PET-MAD-S 1.6 (machine-learned potential) predicts that monoclinic HfTi$_{4}$N (C2/c, no. 15) (remark: without LO-TO splitting) has a highest zone-center phonon frequency of 552 cm⁻¹. HSE06 predicts that ZnTaNi2 (P4/mmm) (remark: without LO-TO splitting) has a highest zone-center phonon frequency of 242 cm⁻¹. PBEsol gives tetragonal Ta$_{3}$Cu$_{2}$ (I4/mmm, no. 139) (remark: without LO-TO splitting) a highest zone-center phonon frequency of 204 cm⁻¹. PBEsol predicts that tetragonal MgFe$_{2}$B$_{2}$ (I4/mmm, no. 139) (remark: not the ground state; without LO-TO splitting) has a highest zone-center phonon frequency of 586 cm⁻¹.